compound  space group  theory  R at λ = 450 nm [%]  R at λ = 550 nm [%]  R at λ = 633 nm [%]  R at λ = 650 nm [%]
monoclinic Mg$_{8}$Ni$_{2}$In  C2/m  r2SCAN meta-GGA  76  74  75  75